GGA-PBEsol predicts that AuAlS2 (space group P3m1, no. 156) has an electron effective mass m* of 0.31 m_0.
GGA-PBEsol predicts that CaBiSbO4 (space group C2/m, no. 12) (m/n superlattice, m = 2, n = 2) has an electron effective mass m* of 0.62 m_0.
LDA predicts that Ge2InGaBi2Se2 (space group P3m1) (1 + 1 superlattice) (remark: doubtful) has an electron effective mass m* of 0.20 m_0.
r²SCAN gives CsBiTe2 (space group R3m, no. 160) an electron effective mass m* of 0.17 m_0.
r²SCAN gives Ba2Ca4SeTe5 (space group C2/m) (remark: doubtful) an electron effective mass m* of 0.38 m_0.
mBEEF predicts that delafossite silver indium oxide has an electron effective mass m* of 0.31 m_0.